DFT results

formula & space group & case & functional & result \\
\hline
Hg1 S1 Se1 Zn1 & P222₁ & indium at the mercury position (In_Hg), site fraction 1/8 & DFT (PBEsol) & computed energy of the lowest unoccupied state relative to the highest occupied state 0.000 eV \\
intermetallic RhAu₂Bi₄ & C2/m & neutral bismuth vacancy (V_Bi) (site 1 of 3), cell size N_atoms = 28 & r2SCAN meta-GGA & mean radial displacement of the defect's first coordination shell (positive outward) -0.034 Å; max. displacement of host atoms 1.000 Å \\
Ir3Rh & P63/mmc & (0001) surface, 11.0 Å film & DFT (PBEsol) & electron work function 5.64 eV \\
intermetallic Sr₂AgZn(110) surface & P4/mmm & 10.9 Å thick & HSE12 & N(E) within ~0.2 eV of EF 0.655 states/eV per atom \\
Al5 As4 Ga1 Sb2 & P2 & neutral gallium-on-arsenic antisite (Ga_As) (site 1 of 3), cell size N_atoms = 24 & HSE06 hybrid DFT & computed widest band gap in the vicinity of the Fermi level 0.305 eV; computed energy of the lowest unoccupied state relative to the highest occupied state 0.000 eV \\
FeAlGe & P4/nmm & (001) surface, 10.9 Å film & r2SCAN+rVV10 & electron work function 4.12 eV \\
Ni2SeTe2 & P-1 & (010) surface, 10.6 Å film & PET-OMat-S (machine-learned potential) & surface energy per unit area 0.59 J m-2 \\
SrTe3 & P-421m & (100) surface, 15.5 Å film & HISS & computed E_gap 1.71 eV \\